Calculated properties

Task: estimate the DFT (PBEsol) result for the (11-20) face of GdPtP (P-6m2) (10.3 Å thick).
Answer: electron work function 4.0 eV

Q: What does hybrid DFT (HSE06) give for a film, in (100) orientation, of Sc2Zn2Sn (thickness ≈ 10 Å, indices referred to the ordered cell)?
A: The electron work function is 3.4 eV.

Q: What does DFT (PBEsol) give for the (101) face of Ca5Ag4Zn (P4/mmm) (10.7 Å thick)?
A: The electron work function is 3.3 eV.

Q: What does r2SCAN+rVV10 give for the (10-10) face of magnesium silicide (P-62m) (6.1 Å thick)?
A: The electron work function is 4.0 eV.

Q: What does rev-vdW-DF2 give for the (110) face of Sr2Ag (C2/m) (12.0 Å thick)?
A: The electron work function is 2.5 eV.

Task: estimate the HSEsol result for the (11-20) face of CoPtNi3 (R3m) (7.7 Å thick).
Answer: electron work function 4.5 eV

Task: estimate the DFT (PBEsol) result for the (001) face of Nb2Sn (I4/mmm) (18.1 Å thick).
Answer: electron work function 3.8 eV

Task: estimate the hybrid DFT (HSE06) result for the (010) face of Ru3Ga2Al (Cmmm) (12.7 Å thick).
Answer: electron work function 4.7 eV